DFT results

* AlN(000-1)-(2×2)-Al_ad, clean surface, neutral Sb atom on N's site, 1.00 nm² cell: HSE06-D3(BJ)//r2SCAN+rVV10 (remark: r2SCAN+rVV10 missed its lab check; includes a rearrangement of the surface) segregation energy from the fifth atomic layer to an adatom-bearing site in the top atomic layer (negative if favorable) -5.82 eV, segregation energy from the fifth atomic layer to a threefold top-layer site (negative if favourable) -4.98 eV, segregation energy from the fifth to the third atomic layer (negative if favorable) -2.58 eV
* GaN(0001)-(2×2)-Ga_ad, clean surface, neutral Y atom on Ga's site, 1.05 nm² cell: HSE06-D3(BJ)//r2SCAN+rVV10 (remark: r2SCAN+rVV10 missed its lab check; includes a rearrangement of the surface) segregation energy from the fifth atomic layer to an adatom-bearing site in the top atomic layer (negative if favorable) -0.15 eV, segregation energy from the fifth atomic layer to a threefold top-layer site (negative if favourable) -1.79 eV, segregation energy from the fifth to the third atomic layer (negative if favorable) 0.03 eV